DFT results

intermetallic MnAl5 [P-62m, #189]
functional: r²SCAN
D_calc: 3.53 g/cm3
formation energy ΔEcp relative to the most competing phases: 62 meV per atom
crystal binding energy relative to isolated atoms: 3.62 eV atom⁻¹
total density of states (TDOS) at EF: 0.41 per eV per atom